Task: estimate the DFT (r2SCAN) result for monoclinic Y-Fe-Ni compound Y3FeNi (space group C2/m, #12).
Answer: magnetic moment 0.0 Bohr magnetons per atom

Q: What does DFT (r2SCAN) give for tetragonal calcium titanium oxide Ca3TiO5 (space group P4/nmm, #129)?
A: The magnetic moment is 0.0 Bohr magnetons per atom.

Q: What does DFT (r2SCAN) give for tetragonal Pd5Si2F2 (space group I4/mmm, #139)?
A: The magnetic moment is 0.0 Bohr magnetons per atom.

Q: What does DFT (r2SCAN) give for A-type Y2O3 (space group P-3m1, #164)?
A: The magnetic moment is 0.0 Bohr magnetons per atom.

Task: estimate the DFT (r2SCAN) result for cubic Hf-Au-In compound Hf5Au4In3 (space group P-43m, #215).
Answer: magnetic moment 0.1 Bohr magnetons per atom

Q: What does r²SCAN+rVV10 give for rhombohedral manganese vanadium sulfide Mn2VS3 (space group R-3c, #167)?
A: The magnetic moment is 0.0 Bohr magnetons per atom.

Task: estimate the DFT (r2SCAN) result for triclinic La2Ge2VN5 (space group P-1, #2).
Answer: magnetic moment 0.0 Bohr magnetons per atom

Task: estimate the r²SCAN+U result for orthorhombic FeOCl (space group Pmmn, #59).
Answer: magnetic moment 0.0 Bohr magnetons per atom